Within r2SCAN meta-GGA, Sc2Zr (space group C2/m) is found to have a cell volume per atom of 24.3 A^3/atom.